compound	system	theory	remark	result
TaCl5 adsorbed on Cl-terminated Si(100)-(2×1) with one Cl per dimer atom	coverage 0.85 per nm², intact	HSE06-D3//r2SCAN+rVV10	not checked against measurements	adsorbate binding energy E_b (more negative = stronger binding) -0.50 eV
EtCpH adsorbed on Rh(111)	EtCpH: 1-ethylcyclopentadiene	optB88-vdW//rev-vdW-DF2	the same calculation in rev-vdW-DF2 missed its lab check	adsorption energy ΔE_ads (exothermic negative) -2.36 eV; formation energy relative to CH4(g) and H2(g) 4.72 eV
HfF4 on TiN(111) with θ(O) = 1 ML in the next N lattice positions and θ(H) = 1/3 ML on top of the O	coverage 1.08 per nm², intact	r2SCAN+rVV10	not checked against measurements; an idealized termination	adsorbate binding energy E_b (more negative = stronger binding) -1.88 eV
EtSH adsorbed on bare α-Al2O3(0001)	coverage 0.73 per nm², intact	HSE06-D3//r2SCAN+rVV10	not checked against measurements	adsorbate binding energy E_b (more negative = stronger binding) -1.54 eV
SiClI3 adsorbed on Si-terminated C54-TiSi2(111)	-	RPBE//rev-vdW-DF2	the same calculation in rev-vdW-DF2 missed its lab check	adsorption energy ΔE_ads (exothermic negative) 0.40 eV; ΔE_form (ref. HCl(g), SiH4(g), HI(g), H2(g)) -2.00 eV
SiMe3(OH) adsorbed on bare Ru(0001)	coverage 0.99 per nm², intact	rev-vdW-DF2	the same calculation in r2SCAN+rVV10 missed its lab check	adsorbate binding energy E_b (more negative = stronger binding) -0.90 eV
O/m-HfO2(-111) (bare surface)	coverage 0.76 per nm²	ωB97M-V//r2SCAN+rVV10	not checked against measurements	adsorbate binding energy E_b (more negative = stronger binding) -2.55 eV; E_ad referenced to 0.5 O2 0.12 eV
SiH4 adsorbed on hydroxylated monoclinic ZrO2(-111), with 2.3 terminal OH, 2.3 bridging OH and 2.3 H2O per nm²	coverage 0.75 per nm², intact	ωB97M-V//r2SCAN+rVV10	not checked against measurements	adsorbate binding energy E_b (more negative = stronger binding) -0.42 eV
EtOH adsorbed on amorphous SiO2 with 4.1 F per nm²	coverage 0.69 per nm², intact	RPBE-D3//r2SCAN+rVV10	not checked against measurements; one small patch, and a learned potential made the glass; the surface is metastable, as it has a lower form	adsorbate binding energy E_b (more negative = stronger binding) -0.41 eV
Mo(PF3)6 on N-precovered Mo(110) (4.6 N/nm²)	1.75 nm² cell	optB88-vdW//rev-vdW-DF2	the same calculation in rev-vdW-DF2 missed its lab check on clean surfaces; the search may have missed a lower arrangement of the layer	adsorption energy ΔE_ads (exothermic negative) -0.80 eV; adsorption energy difference from the bare surface (positive if weaker) -0.15 eV
Ta(NtBu)(NEt2)3 adsorbed on 4H-SiC(0001), with one OH on each top Si atom	coverage 0.56 per nm², intact	ωB97M-V//r2SCAN+rVV10	not checked against measurements; an idealized termination	adsorbate binding energy E_b (more negative = stronger binding) -1.11 eV
EtSH adsorbed on Si0.5Ge0.5(100), with OH on each dimer's Si and H on its Ge, on alternate sides of the row	coverage 0.82 per nm², intact	HSE06-D3//r2SCAN+rVV10	not checked against measurements; one random arrangement of the alloy	adsorbate binding energy E_b (more negative = stronger binding) -0.64 eV
Hdmap adsorbed on Si-terminated NiSi2(111)	Hdmap: 1-dimethylamino-2-propanol	optB88-vdW//rev-vdW-DF2	the same calculation in rev-vdW-DF2 missed its lab check	adsorption energy ΔE_ads (exothermic negative) -1.14 eV; ΔE_form (ref. CH4(g), H2O(g), NH3(g), H2(g)) 3.34 eV
acetylacetone (enol) adsorbed on bare AlN(10-10)	coverage 1.08 per nm², intact	RPBE-D3//r2SCAN+rVV10	not checked against measurements; at best metastable, as a reacted form is lower in r2SCAN+rVV10	adsorbate binding energy E_b (more negative = stronger binding) -2.77 eV
CH3F adsorbate on RuAl(100), Al-terminated	-	optB88-vdW//rev-vdW-DF2	the same calculation in rev-vdW-DF2 missed its lab check	adsorption energy ΔE_ads (exothermic negative) -0.34 eV; reaction energy to form it from the gases CH4, HF and H2 0.73 eV
adsorbed SiH4 on clean ZrN(100)	coverage 0.73 per nm², intact	r2SCAN+rVV10	this method missed its lab check; the program warned about an electronic state	adsorbate binding energy E_b (more negative = stronger binding) -1.25 eV